diamond NV⁻ (back-site Ge) at strain ε = (−0.8, −0.8, 0)% | PBE (216 sites) | zero-field splitting D: 2247 MHz
singly negative NV centre in zinc-blende SiC subjected to a lattice strain of (−0.8, −0.8, 0) percent | PBE (216 sites) | zero-field splitting D: 1054 MHz | contact coupling a of ¹³C at C1: 57.4 MHz | dipolar coupling b of ¹³C at C1: 21.6 MHz